formula; symmetry; functional; result
BSi2As; I-42d; DFT (PBEsol); bulk elastic modulus 112 GPa
CaYS2; P4/mmm; DFT (PBEsol); bulk elastic modulus 83 GPa
ZrTiSnS6; P3m1; vdW-DF3-opt1; electron band mass 0.80 m_e
Sr2Cu2MgO2Se2; I4/mmm; DFT (PBEsol); Debye temperature from elastic wave velocities 350.7 K